DFT results

Fe3Ge2O8 [P2_1/c, No. 14] by r2SCAN+U → ratio of bulk modulus to shear modulus 2.06, longitudinal sound velocity vL 6.80 km/s, vt 3.69 km/s, mean acoustic wave velocity 4.12 km/s, ΘD 549 K, minimum lattice contribution to the thermal conductivity 1.6 W/mK
PbO [Pnma] by r2SCAN+rVV10 → ratio of bulk modulus to shear modulus 2.75, longitudinal sound velocity vL 2.03 km/s, vt 1.00 km/s, mean acoustic wave velocity 1.13 km/s, ΘD 126 K, minimum lattice contribution to the thermal conductivity 0.32 W/mK
MgZr4Pd5 [P4/mmm, No. 123] by DFT (r2SCAN) (remark: metallic, and in good metals electrons carry most of the heat) → ratio of bulk modulus to shear modulus 7.39, longitudinal sound velocity vL 4.17 km/s, vt 1.41 km/s, mean acoustic wave velocity 1.60 km/s, ΘD 182 K, minimum lattice contribution to the thermal conductivity 0.56 W/mK
Sr6AlIr2O12 [C2/m, No. 12] by DFT (r2SCAN) → ratio of bulk modulus to shear modulus 1.86, longitudinal sound velocity vL 6.03 km/s, vt 3.38 km/s, mean acoustic wave velocity 3.76 km/s, ΘD 471 K, minimum lattice contribution to the thermal conductivity 1.3 W/mK
Ni2ZrSnO6 [R3] by r2SCAN+U → ratio of bulk modulus to shear modulus 2.23, longitudinal sound velocity vL 6.96 km/s, vt 3.69 km/s, mean acoustic wave velocity 4.12 km/s, ΘD 548 K, minimum lattice contribution to the thermal conductivity 1.6 W/mK
CdSiN2 [I-42d, No. 122] by DFT (r2SCAN) → ratio of bulk modulus to shear modulus 2.00, longitudinal sound velocity vL 7.35 km/s, vt 4.02 km/s, mean acoustic wave velocity 4.48 km/s, ΘD 587 K, minimum lattice contribution to the thermal conductivity 1.7 W/mK
TaNi3Pd2 [Cmmm] by DFT (r2SCAN) (remark: metallic, and in good metals electrons carry most of the heat) → ratio of bulk modulus to shear modulus 2.48, longitudinal sound velocity vL 5.24 km/s, vt 2.68 km/s, mean acoustic wave velocity 3.00 km/s, ΘD 380 K, minimum lattice contribution to the thermal conductivity 1.1 W/mK
RbTaSBr4 [C2, No. 5] by r2SCAN+rVV10 → ratio of bulk modulus to shear modulus 1.77, longitudinal sound velocity vL 2.34 km/s, vt 1.33 km/s, mean acoustic wave velocity 1.48 km/s, ΘD 141 K, minimum lattice contribution to the thermal conductivity 0.29 W/mK
Ca6SeS5 [C2/m] by DFT (r2SCAN) → ratio of bulk modulus to shear modulus 1.43, longitudinal sound velocity vL 6.40 km/s, vt 3.86 km/s, mean acoustic wave velocity 4.26 km/s, ΘD 443 K, minimum lattice contribution to the thermal conductivity 0.95 W/mK
MgPdAuZn [F-43m, No. 216] by DFT (r2SCAN) (remark: metallic, and in good metals electrons carry most of the heat) → ratio of bulk modulus to shear modulus 4.62, longitudinal sound velocity vL 3.87 km/s, vt 1.59 km/s, mean acoustic wave velocity 1.80 km/s, ΘD 214 K, minimum lattice contribution to the thermal conductivity 0.63 W/mK
Y2Co2Zn [C2/c, No. 15] by DFT (r2SCAN) (remark: metallic, and in good metals electrons carry most of the heat) → ratio of bulk modulus to shear modulus 2.44, longitudinal sound velocity vL 4.16 km/s, vt 2.14 km/s, mean acoustic wave velocity 2.40 km/s, ΘD 269 K, minimum lattice contribution to the thermal conductivity 0.67 W/mK
BaMg3Pd [Pm-3m, No. 221] by DFT (r2SCAN) (remark: metallic, and in good metals electrons carry most of the heat) → ratio of bulk modulus to shear modulus 1.96, longitudinal sound velocity vL 4.14 km/s, vt 2.28 km/s, mean acoustic wave velocity 2.54 km/s, ΘD 250 K, minimum lattice contribution to the thermal conductivity 0.53 W/mK
Sc7SnS5 [Cmcm, No. 63] by DFT (r2SCAN) (remark: metallic, and in good metals electrons carry most of the heat) → ratio of bulk modulus to shear modulus 2.06, longitudinal sound velocity vL 6.34 km/s, vt 3.44 km/s, mean acoustic wave velocity 3.84 km/s, ΘD 427 K, minimum lattice contribution to the thermal conductivity 1.0 W/mK
La2SnBi [Cmcm] by r2SCAN+rVV10 (remark: metallic, and in good metals electrons carry most of the heat) → ratio of bulk modulus to shear modulus 1.98, longitudinal sound velocity vL 3.56 km/s, vt 1.95 km/s, mean acoustic wave velocity 2.18 km/s, ΘD 200 K, minimum lattice contribution to the thermal conductivity 0.39 W/mK
Ta5Rh4Pd [P4/mmm, No. 123] by DFT (r2SCAN) (remark: metallic, and in good metals electrons carry most of the heat) → ratio of bulk modulus to shear modulus 2.87, longitudinal sound velocity vL 4.91 km/s, vt 2.40 km/s, mean acoustic wave velocity 2.69 km/s, ΘD 320 K, minimum lattice contribution to the thermal conductivity 0.86 W/mK
CsPaTeO6 [Imma, No. 74] by DFT (r2SCAN) → ratio of bulk modulus to shear modulus 1.64, longitudinal sound velocity vL 5.34 km/s, vt 3.10 km/s, mean acoustic wave velocity 3.44 km/s, ΘD 392 K, minimum lattice contribution to the thermal conductivity 0.94 W/mK
ScNb2Ni9 [P4/mmm] by DFT (r2SCAN) (remark: metallic, and in good metals electrons carry most of the heat) → ratio of bulk modulus to shear modulus 3.19, longitudinal sound velocity vL 5.75 km/s, vt 2.71 km/s, mean acoustic wave velocity 3.04 km/s, ΘD 394 K, minimum lattice contribution to the thermal conductivity 1.2 W/mK
Sc4MgPdGa2 [R-3m, No. 166] by DFT (r2SCAN) (remark: metallic, and in good metals electrons carry most of the heat) → ratio of bulk modulus to shear modulus 1.89, longitudinal sound velocity vL 5.41 km/s, vt 3.01 km/s, mean acoustic wave velocity 3.35 km/s, ΘD 372 K, minimum lattice contribution to the thermal conductivity 0.88 W/mK
VCr2B6 [P6/mmm] by DFT (r2SCAN) (remark: metallic, and in good metals electrons carry most of the heat) → ratio of bulk modulus to shear modulus 1.13, longitudinal sound velocity vL 10.2 km/s, vt 6.52 km/s, mean acoustic wave velocity 7.17 km/s, ΘD 1076 K, minimum lattice contribution to the thermal conductivity 3.3 W/mK
AgAsSeO6 [P312, No. 149] by DFT (r2SCAN) → ratio of bulk modulus to shear modulus 2.72, longitudinal sound velocity vL 5.21 km/s, vt 2.59 km/s, mean acoustic wave velocity 2.90 km/s, ΘD 378 K, minimum lattice contribution to the thermal conductivity 1.1 W/mK
SrIr2Zn3 [Cmcm] by DFT (r2SCAN) (remark: metallic, and in good metals electrons carry most of the heat) → ratio of bulk modulus to shear modulus 3.16, longitudinal sound velocity vL 3.82 km/s, vt 1.80 km/s, mean acoustic wave velocity 2.03 km/s, ΘD 228 K, minimum lattice contribution to the thermal conductivity 0.59 W/mK
CaNi4O6 [Cmcm, No. 63] by r2SCAN+U (remark: metallic, and in good metals electrons carry most of the heat) → ratio of bulk modulus to shear modulus 2.66, longitudinal sound velocity vL 6.69 km/s, vt 3.35 km/s, mean acoustic wave velocity 3.76 km/s, ΘD 522 K, minimum lattice contribution to the thermal conductivity 1.6 W/mK
Sc3Fe7Al2 [R-3m, No. 166] by DFT (r2SCAN) (remark: metallic, and in good metals electrons carry most of the heat) → ratio of bulk modulus to shear modulus 1.55, longitudinal sound velocity vL 6.18 km/s, vt 3.64 km/s, mean acoustic wave velocity 4.04 km/s, ΘD 491 K, minimum lattice contribution to the thermal conductivity 1.3 W/mK
AuHfN [Pmmn, No. 59] by DFT (r2SCAN) (remark: metallic, and in good metals electrons carry most of the heat) → ratio of bulk modulus to shear modulus 3.11, longitudinal sound velocity vL 3.88 km/s, vt 1.84 km/s, mean acoustic wave velocity 2.07 km/s, ΘD 245 K, minimum lattice contribution to the thermal conductivity 0.66 W/mK